Calculated properties

Within r2SCAN+rVV10, a neutral Cu vacancy in tetragonal AgCu₄Sc₅ [P4/mmm, #123] is found to have a change in net magnetic moment per vacancy of 0.00 Bohr magnetons.
Within r2SCAN, a neutral O vacancy in monoclinic HfMgK₂O₄ [P2/m, #10] is found to have a change in net magnetic moment per vacancy of 0.00 Bohr magnetons.
A neutral Ga vacancy in monoclinic Ga₃SiCN₃ [Pm, #6] was studied in r2SCAN, where its change in net magnetic moment per vacancy equals 3 Bohr magnetons.
Within r2SCAN, a neutral Mg vacancy in Mg2Ag5Sn [P4/mmm] is found to have a change in net magnetic moment per vacancy of 0.00 Bohr magnetons.
Within r2SCAN+rVV10, a neutral Zn vacancy in Ag2ZnGeTeS3 [P1] is found to have a change in net magnetic moment per vacancy of 1.12 Bohr magnetons.
Within r2SCAN, a neutral Al vacancy in rhombohedral Al₂Zr₅C₃ [R3̄m, #166] is found to have a change in net magnetic moment per vacancy of 0.07 Bohr magnetons.
A neutral N vacancy in hexagonal MoHfN₂ [P6₃/mmc, #194] was studied in r2SCAN, where its change in net magnetic moment per vacancy equals 0.00 Bohr magnetons.
A neutral Cd vacancy in zinc-blende CdTe [F-43m] was studied in r2SCAN+rVV10, where its change in net magnetic moment per vacancy equals 0.00 Bohr magnetons.
Within r2SCAN, a neutral Pt vacancy in orthorhombic Pt₂Ca₂Si [Fdd2, #43] is found to have a change in net magnetic moment per vacancy of 0.00 Bohr magnetons.
A neutral N vacancy in orthorhombic K₂SiN₂ [Ibam, #72] was studied in r2SCAN, where its change in net magnetic moment per vacancy equals 1 Bohr magnetons.
A neutral Te vacancy in tetragonal BeZnTe₂ [I4̄2d, #122] was studied in r2SCAN+rVV10, where its change in net magnetic moment per vacancy equals 0.00 Bohr magnetons.
A neutral O vacancy in tetragonal Ta₂AlO₆ [P4₂/mnm, #136] was studied in r2SCAN, where its change in net magnetic moment per vacancy equals 0.00 Bohr magnetons.
Within r2SCAN, a neutral N vacancy in wurtzite-derived Mg₂PN₃ is found to have a change in net magnetic moment per vacancy of 1 Bohr magnetons.
A neutral Te vacancy in rhombohedral PbCaTe₂ [R3̄m, #166] was studied in r2SCAN+rVV10, where its change in net magnetic moment per vacancy equals 0.00 Bohr magnetons.
A neutral Pb vacancy in tetragonal PbCaSe₂ [P4/mmm, #123] was studied in r2SCAN+rVV10, where its change in net magnetic moment per vacancy equals 0.00 Bohr magnetons.
Within r2SCAN, a neutral Zn vacancy in monoclinic Zn₃Te₂Se [Cc, #9] is found to have a change in net magnetic moment per vacancy of 0.00 Bohr magnetons.